{"formula": "PdSeI2", "sg": "P-1", "xc": "optB86b-vdW", "volumetric mass density [g cm⁻³]": 6.23, "decomposition energy (negative if stable) [meV per atom]": 26}
{"formula": "ordered Hg₀.₅Cd₀.₅Se₀.₅S₀.₅", "sg": "R3m, #160", "xc": "r2SCAN+rVV10", "volumetric mass density [g cm⁻³]": 6.53, "decomposition energy (negative if stable) [meV per atom]": 37, "cohesive energy E_c [eV per atom]": 2.45}
{"formula": "Tl₂Sr(CO₃)₂", "sg": "R3̄m, #166", "xc": "r2SCAN meta-GGA", "volumetric mass density [g cm⁻³]": 5.83, "decomposition energy (negative if stable) [meV per atom]": 30, "cohesive energy E_c [eV per atom]": 5.23}
{"formula": "Tc3P", "sg": "I-42m", "xc": "r2SCAN meta-GGA", "volumetric mass density [g cm⁻³]": 9.95, "decomposition energy (negative if stable) [meV per atom]": -25, "cohesive energy E_c [eV per atom]": 5.92, "density of states at the Fermi energy [per eV per atom]": 0.64}
{"formula": "Ga₈BiAs₇ (gallium bismuth arsenide)", "sg": "F4̄3m, #216", "xc": "r2SCAN meta-GGA", "volumetric mass density [g cm⁻³]": 5.63, "decomposition energy (negative if stable) [meV per atom]": 37, "cohesive energy E_c [eV per atom]": 3.18}
{"formula": "TlCrO₃ (thallium chromium oxide)", "sg": "Pnma, #62", "xc": "r2SCAN+U", "volumetric mass density [g cm⁻³]": 9.11, "decomposition energy (negative if stable) [meV per atom]": 50}
{"formula": "GdAuTe₂ (gadolinium gold telluride)", "sg": "P3m1, #156", "xc": "r2SCAN meta-GGA", "volumetric mass density [g cm⁻³]": 8.10, "decomposition energy (negative if stable) [meV per atom]": 89, "cohesive energy E_c [eV per atom]": 3.97}
{"formula": "K₂TeBr₄", "sg": "I4/mmm, #139", "xc": "r2SCAN+rVV10", "volumetric mass density [g cm⁻³]": 3.62, "decomposition energy (negative if stable) [meV per atom]": 45, "cohesive energy E_c [eV per atom]": 2.73}